First-principles data

Within r2SCAN-D4//ωB97X-D3(BJ), the gas-phase dissociative ionization e⁻ + RhCp(CO)(NMe3) → RhCp(NMe3) + CO⁺ + 2 e⁻ (remark: not checked against measurements) is found to have an Eth (thermochemical, 0 K) of 16.37 eV.
Within RPBE ΔSCF on r2SCAN+rVV10 geometries, a C atom (bonded to 3 H and N; one of 8 alike) of intact adsorbed Hf(NMe2)4 on clean Mo(110) surface (at a coverage of 0.89/nm²) (remark: not checked against measurements; the hole is probably overscreened in this small cell; a charge-transfer final state, so the main line may lie higher) is found to have a C 1s CLS (reference: C bonded to 3 H and N in gaseous Hf(NMe2)4, adsorbate-free surface WF added) of -0.01 eV.
Within rev-vdW-DF2, Ta(CH3)2 adsorbed on Si-terminated TaSi2(10-12) is found to have a d(Ta_ads–Si_surf), shortest of 2.59 Å, a shortest adsorbate-surface Ta-Ta bond length of 3.01 Å, a d(C_ads–Ta_surf), shortest of 2.62 Å, a d(H_ads–Ta_surf), shortest of 2.23 Å, a longest Ta–C bond in the adsorbed species of 2.24 Å and a longest C–H bond in the adsorbed species of 1.13 Å.
Lead on the carbon site in 3C-SiC (No. 216) (growth conditions chosen to minimise the dopant's formation energy, chemical potentials of 0 eV (Pb) and -0.59 eV (C) referenced to the elements) was studied in r2SCAN with HSE06 band edges (remark: not converged with the cell's size; the defect may not keep this charge in a larger cell; not checked against measurements), where its formation energy at the VBM for charge state -1 equals 12.08 eV.
The reaction O-H* + SiMe3Cl → O-SiMe3* + HCl (SiMe3Cl = chlorotrimethylsilane) on amorphous HfO2 with 6.7 OH per nm² (1.19 nm² cell) was studied in r2SCAN+rVV10 (remark: this method missed its lab check on barriers; a lower path may exist; one patch of a glass that a learned potential made), where its activation barrier from the adsorbed state equals 0.93 eV and its transition-state level, with the zero of energy at the separated reactants equals 0.07 eV.
the gas-phase DI channel e⁻ + RhOF → 2e⁻ + RhO⁺ + F was studied in B2GP-PLYP-D3(BJ)//ωB97X-D3(BJ) (remark: not checked against measurements), where its Eth (thermochemical, 0 K) equals 12.66 eV.
Within ωB97M-V//ωB97X-D3(BJ), AlHI → AlI + H (gas phase) (remark: not checked against measurements) is found to have a bond dissociation energy D_0 of 1.41 eV.
Within rev-vdW-DF2, OH* dissociation to H* and O* on the Al/Co-terminated CoAl(110) surface (remark: not checked against measurements) is found to have a reaction energy relative to isolated adsorbed species, without coadsorbate interactions of -0.64 eV.